Computed values

| Compound | Space group | Case | Method | Remark | Result |
|---|---|---|---|---|---|
| zinc-blende ZnS | F-43m | interstitial H next to interstitial H, charge 0, D2d symmetry, atom: the other of the defect's two H, with 1 H as neighbours | r²SCAN | - | single-atom (Einstein) wavenumber (stiffest axis, with all other atoms held) 3048 cm-1; single-atom (Einstein) wavenumber (middle axis, with all other atoms held) 696 cm-1; single-atom (Einstein) wavenumber (softest axis, with all other atoms held) 374 cm-1 |
| aqueous-phase Si–N bond cleavage of Si(OSiH₃)₃–NHSiH₃ (silicon oxynitride cluster) by HF alongside HCl | - | with 3 extra water molecules treated explicitly, 1 mol L⁻¹ preassembled etchant, via an associative pathway | ωB97M-V/SMD//B3LYP-D4 | this method missed its lab check | electronic energy of the reactant complex relative to the separated reactants -51.1 kJ/mol; electronic energy of the first transition state relative to the separated reactants (Si-F forms and 2 H transfers) -43.0 kJ/mol; electronic energy of the intermediate relative to the separated reactants (adduct) -96.8 kJ/mol; electronic energy of the second transition state relative to the separated reactants (Si-N breaks) -70.2 kJ/mol; electronic energy of the product complex relative to the separated reactants -136.4 kJ/mol |
| amorphous In-Ga-Zn oxide (In:Ga:Zn = 3:1:1) | - | O atom (bonded to 1 In, 1 Ga and 2 Zn; 3.56 Å from the defect) at an O vacancy (charge +2; the missing O was bonded to 2 In and 2 Zn; nearest metals In at 2.0 Å, In at 2.2 Å, Zn at 2.6 Å, Zn at 2.9 Å and Zn at 3.1 Å) | HSE06 on r2SCAN geometries | such values missed their lab check; a learned potential made the glass; includes a lasting rearrangement of the glass | quadrupole coupling C_Q of ¹⁷O 3.04 MHz |
| orthorhombic Ta₃N₅ | - | vanadium-on-Ta substitution, 8f position, CN = 6 (N), average neighbour distance 2.09 Å | G₀W₀@r2SCAN + r2SCAN relaxation energies | less sure for a partly filled d or f shell; a charge may not be stable; not converged with the cell's size; not checked against measurements | transition level above valence band (0/-1) 1.60 eV |
| solid Ba(C5Me5)2(C4H13N3) (C4H13N3 has SMILES NCCNCCN) | - | molecular crystal, space group C2/c, 4 formula units per primitive cell, an ordered model of a disordered crystal | rev-vdW-DF2 | this method missed its lab check on differences between like compounds; this functional's sublimation energies depend on the pseudopotentials | sublimation enthalpy at 298 K 169.3 kJ/mol |
| amorphous InGaZnO4 | - | Zn atom (bonded to 4 O; 2.96 Å from the defect) at an O vacancy holding one H (charge -1; as H on metal; the missing O was bonded to 2 Ga and 1 Zn; nearest metals Ga at 1.4 Å, Zn at 1.9 Å, Ga at 2.3 Å, Ga at 3.0 Å and Zn at 3.4 Å) | HSE06 on r2SCAN geometries | such values missed their lab check; a learned potential made the glass; it may ionize in a larger cell; metals trap two of the electrons, and in HSE06 such forms are almost never as stable as charge +1 | quadrupole coupling C_Q of ⁶⁷Zn 18.9 MHz |
| Si0.5Ge0.5(100)-(2×1), with one H on each dimer atom, then modified (added HCl: 2.4 per nm²) | - | recoil ejection of GeH2 from the surface, kick along the outward normal to the group GeH2 as a whole, which has 2 Ge-Si bonds to the surface and whose Ge lies 3.18 Å below the highest atom, 1.22 nm² cell at 0 K | RPBE on r2SCAN geometries | not checked against measurements | frozen-atom removal energy (to take neutral GeH2 far away with every atom frozen) 3.86 eV |
| clean TiC(100) surface | - | ordered monolayer of the phosphonic acid C12H27O3P (R-PO(OH)2 → RPO3H* + ½ H2, R = dodecyl), packing density 4.29 molecules/nm², 2 per supercell | BEEF-vdW on rev-vdW-DF2 geometries | this kind of calculation missed its lab check; such changes were mostly too negative | change in work function on coating -0.12 eV |